* BaBiO6P (space group P312, no. 149): PBEsol incompressibility 100 GPa
* IrPtNi4Al6 (space group I4mm): PET-OMat-S (machine-learned potential) incompressibility 172 GPa
* Sc-Pt-Au-Cu compound ScPtAuCu (space group Pmmm, no. 47): PET-OMat-S (machine-learned potential) incompressibility 136 GPa
* yttrium scandium indium nitride YSc2In2N5 (space group C2/c, no. 15): MACE-MPA-0 (machine-learned potential) incompressibility 173 GPa
* tin tantalum platinum selenide SnTaPt2Se8 (space group P2/m, no. 10): r²SCAN+rVV10 incompressibility 37 GPa
* ZnPtF6 (space group P-31c): r2SCAN incompressibility 52 GPa
* zirconium tantalum germanide Zr2Ta2Ge3 (space group C2/m, no. 12): PET-OMAD-S (machine-learned potential) incompressibility 143 GPa
* rubidium copper carbide RbCuC2 (space group P4/mmm, no. 123): r2SCAN incompressibility 33 GPa